r2SCAN+rVV10 gives the reaction SiH3CH3(g) → SiH2CH3* + H* (dissociative adsorption) at two neighbouring rebonded atoms at a step's foot (bare Si and bare Si) on clean stepped Si(001)-2×1 with rebonded SB steps (4.73 nm² cell) (remark: this method missed its lab check on barriers; other bonds change too; the steps were kept buckled, though a level form with spins is lower in some methods) a barrier height referenced to the adsorbed state of 0.29 eV. HSE06 on r2SCAN geometries predicts that a Ga atom (bonded to 5 O; 3.68 Å from the defect) at interstitial H (charge +1; as a hydroxyl; nearest metals Zn at 2.3 Å, In at 2.6 Å, Ga at 2.6 Å, Zn at 2.7 Å and In at 3.0 Å) in amorphous InGaZnO4 quenched at 270 K/ps (remark: such values missed their lab check; a learned potential made the glass) has a ⁷¹Ga quadrupolar coupling constant C_Q of -10.0 MHz. DFT (PBEsol) gives w-BeO:Zn with Zn at 50% of cation sites (stress-free, one quasi-random Be24Zn24O48 cell) (remark: not checked against measurements) an open-circuit longitudinal sound velocity along the c axis of 7.91 km/s. ωB97X-D3(BJ) gives gaseous W(iPr)Cl5⁺ (doublet, rearranged, cation of: pentachloro(isopropyl)tungsten) an E_ZPE of 2.790 eV. DFT (PBEsol) gives the band of the O-H stretch of OH bonded to Si (2 modes per cell) at the reacting site before the step O-H* + Ru(EtCp)(dmpd) → O-Ru(EtCp)* + Hdmpd (dmpd = 2,4-dimethylpentadienyl) on hydroxylated α-cristobalite SiO2(101) (single silanols, 4.9 OH/nm²) (1.6 nm² cell) an average bond length for the stretching mode of 0.979 Å. r2SCAN meta-GGA gives the 12 O atoms (those within 4 Å of the defect) at an O vacancy holding one H (charge +1; as H on metal; the missing O was bonded to 3 Ga; nearest metals Ga at 1.7 Å, Ga at 2.0 Å, Ga at 2.7 Å, Zn at 3.2 Å and Zn at 3.2 Å) in amorphous ternary oxide containing gallium and zinc in a mole ratio of 1 to 1 (remark: not checked against measurements; a learned potential made the glass; without the cell's charged background, about 0.2 eV higher per unit of positive charge) a mean O 1s ΔBE (initial state, same atoms, defective minus defect-free) of -0.01 eV. RPBE predicts that a 5-atom Pd cluster on bare W-terminated WC(0001) (lowest form found, unreacted with the surface) (remark: the same calculation in r2SCAN+rVV10 missed its lab check; a larger cell may hold a lower, longer shape) has an energy per atom to break the cluster up completely into isolated adatoms on the surface of 0.03 eV, a ΔE for detaching one adatom to infinite separation on the surface of 0.06 eV, a cluster binding energy per atom with respect to atoms in vacuum (> 0 if bound) of 3.82 eV and a fragmentation energy into adsorbed clusters of 3 and 2 atoms of 0.11 eV. a collision-limit estimate on ωB97M-V//PBE0-D3(BJ) predicts that the gas-phase reaction Ge(tBu)Cl3 → GeCl3 + tBu (remark: not checked against measurements) has a log₁₀ of the upper-bound high-pressure-limit rate coefficient in s⁻¹ at 200 °C of -12.7, a log₁₀ of the upper-bound high-pressure-limit rate coefficient in s⁻¹ at 300 °C of -6.9 and a log₁₀ of the upper-bound high-pressure-limit rate coefficient in s⁻¹ at 400 °C of -2.8. HSE06 hybrid DFT predicts that the hydrogen interstitial in alpha-Al2O3 (#167) (charge 0, spin 1/2, about S6 symmetry, nucleus: Al with 6 O at 1.85 to 1.97 Å, 5.51 Å from the atom with the most spin, mean of 6 alike) (remark: this charge is never the stable one; the isotropic part lacks core polarization) has a ²⁷Al isotropic hyperfine coupling constant of 1.21 MHz and a ²⁷Al anisotropic hyperfine constant b (A∥ = a + 2b) of 0.14 MHz. r2SCAN+rVV10//rev-vdW-DF2 predicts that adsorbed AlH(CH3)2Cl + adsorbed Cu → adsorbed Al(CH3)2Cl + adsorbed CuH on Al-terminated θ-CuAl2(001) (remark: this method puts whole depositions too far uphill; an adsorbate has partly split; the surface itself rearranges) has a ΔE_r (each adsorbed species calculated separately) of 0.06 eV. r2SCAN-D4//ωB97X-D3(BJ) predicts that the gas-phase dissociative ionization e⁻ + ZnMe(SiCl3) → ZnMe + SiCl3⁺ + 2 e⁻ (remark: not checked against measurements) has a thermodynamic energy threshold E_thr at 0 K of 10.87 eV. rev-vdW-DF2//r2SCAN+rVV10 predicts that the reaction Al* + F* + Ga(NMe2)3(g) → Al(NMe2)* + GaF(NMe2)2(g) at a top Al atom (originally bonded to 4 F and 2 O) on amorphous form of AlOF (in a rebuilt form of the surface, 1.39 nm² cell) (remark: not checked against measurements; one site of one small amorphous model) has a reaction energy ΔE for taking up the ligand of 0.05 eV.